Simulation summary

crystal, case, functional, remark, result
Mg atom dissolved interstitially in amorphous CaMgSi2O6, "charge state +1, averaged over the lowest-energy site in each cell", r²SCAN, this method missed its lab check; a learned potential made the glass; charge or spin leaves the guest in some cells, distance from Mg to its nearest atom 1.98 Å
amorphous indium gallium oxide with an atomic In:Ga ratio of 1:5, "O atom (neighbours Ga at 1.84 Å (which has 4 O), In at 2.13 Å (5 O), In at 2.18 Å (6 O); 2.51 Å from the defect) at an O vacancy (charge 0; the missing O was bonded to 1 In and 2 Ga; nearest metals Ga at 1.5 Å, Ga at 1.7 Å, In at 2.2 Å, Ga at 3.5 Å and Ga at 3.6 Å), broadening = 1 eV, energy calibrated to expt. ZnO peak", r2SCAN with a full core hole, such values missed their lab check; a learned potential made the glass, onset of the O K-edge absorption (where the cross-section reaches 0.25 Mb) 531.85 eV; centroid of the O K-edge absorption (over 528 to 548 eV) 538.15 eV; peak energy of the O K-edge absorption (1st of 3 peaks) 533.6 eV; peak energy of the O K-edge absorption (2nd of 3 peaks) 535.9 eV; peak energy of the O K-edge absorption (3rd of 3 peaks) 539.5 eV
hydroxyl-terminated monoclinic HfO2(-111) with 2.3 terminal and 2.3 bridged OH per nm², "gain peak (mostly the symmetric C-H stretch of CH2 bonded to two C) in the infrared difference spectrum (after less before, reacting groups only, field normal to the surface, 20 cm-1 line width) of the step O-H* + Si(nPr)Cl3 → O-Si(nPr)Cl2* + HCl, A_cell = 1.3 nm²", r2SCAN+rVV10, such values missed their lab check in r2SCAN+rVV10; the product may have lower forms, harmonic wavenumber 3011 cm-1
"amorphous multicomponent oxide with In, Ga and Zn cations in a mole ratio of 1:4:1", "Ga atom (bonded to 5 O at 1.88 to 1.98 Å), sample 3, generated by quenching, no defect introduced", r2SCAN with semicore states, such values missed their lab check; a learned potential made the glass, quadrupole coupling C_Q of ⁷¹Ga -12.0 MHz
gaseous C2F5CH=CH2, "name: 3,3,4,4,4-pentafluoro-1-butene", CCSD(T)//ωB97X-D3(BJ), not checked against measurements; the ion is at best metastable, anion vertical detachment energy (the anion is much stretched) 1.97 eV
gas-phase SiH3Br···AlH3 adduct formed prior to ligand exchange to SiH4 and AlH2Br, total electron spin 0, PBE0-D3(BJ)//ωB97X-D3(BJ), not checked against measurements, enthalpy at 298 K relative to the separated reactants -37.6 kJ/mol
otherwise clean GaN(10-10) under −1.5% in-plane strain, "reaction H* + H* → H2(g) (recombinative desorption) at two bonded surface atoms (Ga-H and N-H), lateral cell area of 1.28 nm²", HSE06-D3(BJ)//r2SCAN+rVV10, not checked against measurements, "reaction energy (to the separated products) 2.06 eV; reaction energy (to the adsorbed products, before desorption) 1.86 eV; desorption energy of the gaseous product 0.20 eV"
amorphous In-Zn oxide (In:Zn = 2:1), metal atom (of those within 4 Å) whose 1s level changes most at an O vacancy (charge +2), r²SCAN, such values missed their lab check; a learned potential made the glass; some sites include a lasting rearrangement of the glass, size of the quadrupole coupling C_Q of ⁶⁷Zn (mean over 11 sites where that is Zn) 37.1 MHz; size of the quadrupole coupling C_Q of ⁶⁷Zn (lowest of 11 sites where that is Zn) 13.3 MHz; size of the quadrupole coupling C_Q of ⁶⁷Zn (highest of 11 sites where that is Zn) 60.0 MHz; scatter (1σ) of the size of the quadrupole coupling C_Q of ⁶⁷Zn (over 11 sites where that is Zn) 16.6 MHz; size of the quadrupole coupling C_Q of ⁶⁷Zn (mean over the 5 sites where it's bonded to 3 O) 51.5 MHz; size of the quadrupole coupling C_Q of ⁶⁷Zn (mean over the 5 sites where it's bonded to 4 O) 27.1 MHz
M-phase (P21/c) ZrO2 (001) film with 6 layers of metal ions and vacuum on both sides, "2×1 cell, bare faces, 1 tantalum in place of zirconium and 1 nitrogen in place of oxygen per 54 Å² cell, dopants in the second cation layer", r2SCAN+rVV10, not checked against measurements, mean change on doping in the bond vectors of cation layer 1 (counted from the face near the dopants) 0.22 Å; mean change on doping in the bond vectors of cation layer 2 (counted from the face near the dopants) 0.25 Å; mean change on doping in the bond vectors of cation layer 3 (counted from the face near the dopants) 0.09 Å; mean change on doping in the bond vectors of cation layer 4 (counted from the face near the dopants) 0.03 Å; mean change on doping in the bond vectors of cation layer 5 (counted from the face near the dopants) 0.02 Å; mean change on doping in the bond vectors of cation layer 6 (counted from the face near the dopants) 0.01 Å
"ZrO2(-111) (monoclinic, clean surface)", "C atom (bonded to 2 O, and to O and Zr of the surface) of intact adsorbed CO2, at a coverage of 0.75/nm²", r2SCAN ΔSCF on r2SCAN+rVV10 geometries, "not checked against measurements; less sure, as electrons probably drifted into a level that the hole pulls down", core-level C 1s binding-energy shift (relative to C bonded to 2 O in gaseous CO2) -3.08 eV; final-state (screening) part of the C 1s shift (relative to C bonded to 2 O in gaseous CO2) -2.99 eV
M-phase (P21/c) ZrO2 (001) film with 6 layers of metal ions and vacuum on both sides, "bare 2×1 supercell of 54 Å² with 2 Gd substituting for Zr and 1 O vacancy, dopants in cation layer 2 from the surface", one-shot HSE06 on r2SCAN+rVV10 orbitals and geometries, not checked against measurements; includes a lasting rearrangement of the host; the k-mesh can miss a band edge; 4f levels left out, ionisation energy (face near the dopants) 8.31 eV; ionisation energy (far face) 8.87 eV; electron affinity (face near the dopants) 2.92 eV; electron affinity (far face) 3.47 eV; theoretical band gap (counting any surface states) 5.4 eV
HCHO on CH2CHCHCH2-precovered Ru(0001) (2.0 CH2CHCHCH2/nm²), lateral cell area: 1.02 nm², r2SCAN+rVV10//rev-vdW-DF2, the same calculation in rev-vdW-DF2 missed its lab check on clean surfaces, adsorption energy (negative if bound) -1.71 eV; change in adsorption energy from the clean surface (positive if weaker) -0.10 eV